DFT results

* reaction Ti(N(CH3)2)Cl* → Ti(N(CH3)2)* + Cl* on Si-terminated C49-TiSi2(021) (axes a < c < b): rev-vdW-DF2 Ti-Cl bond length in the transition state (breaking bond) 3.12 Å, abs(ν_imag) at the TS, rigid slab 59 cm^-1, net adsorbate charge at the transition state from Bader analysis 0.26 e, ZPE(TS) − ZPE(reactant state) -0.05 eV
* Ti(CH3)Cl* → Ti(CH3)* + Cl* on the Al-terminated Al3Ti(110) surface: rev-vdW-DF2 (remark: the program warned about an electronic state) Ti-Cl bond length in the transition state (breaking bond) 3.29 Å, abs(ν_imag) at the TS, rigid slab 68 cm^-1, net adsorbate charge at the transition state from Bader analysis -0.66 e, ZPE(TS) − ZPE(reactant state) -0.02 eV
* reaction TiCl4* + Si* → TiCl3* + SiCl* on Si-terminated TiSi(210) (axes b < c < a): rev-vdW-DF2 Ti-Cl bond length in the transition state (breaking bond) 3.02 Å, Cl-Si bond length in the transition state (forming bond) 2.20 Å, abs(ν_imag) at the TS, rigid slab 65 cm^-1, net adsorbate charge at the transition state from Bader analysis -0.94 e, ZPE(TS) − ZPE(reactant state) -0.01 eV
* Ti(NH2)Cl3(a) → Ti(NH2)Cl2(a) + Cl(a) on TiN(100)-N/Ti: rev-vdW-DF2 Ti-Cl bond length in the transition state (breaking bond) 3.82 Å, abs(ν_imag) at the TS, rigid slab 54 cm^-1, net adsorbate charge at the transition state from Bader analysis -0.89 e, ZPE(TS) − ZPE(reactant state) -0.03 eV